GGA-PBEsol predicts that a nanosheet of ordered Hf<sub>0.8</sub>Zr<sub>0.2</sub>Se<sub>2</sub> (remark: doubtful) has a CBM effective mass of 0.32 mₑ.

GGA-PBE predicts that LiInCl<sub>4</sub> (#166) has a lowest ω<sub>opt</sub>(Γ) (< 0 if imaginary) of -87.25 cm-1.